DFT results

r2SCAN+rVV10 predicts that O2/fluorinated anatase-TiO2(001), 4.7 nm⁻² terminal F (coverage 0.78 per nm², intact) (remark: the real surface's reconstruction is left out) has a shortest nonbonded distance from adsorbate O to surface Ti of 3.32 Å and a largest change in O-O bond length on adsorption of 0.000 Å.